DFT (r2SCAN) gives monoclinic rhenium(IV) oxide an elastic constant (C11) of 306 GPa, an elastic constant (C12) of 213 GPa, an elastic constant (C13) of 119 GPa, an elastic constant (C22) of 369 GPa, an elastic constant (C23) of 179 GPa and an elastic constant (C33) of 429 GPa.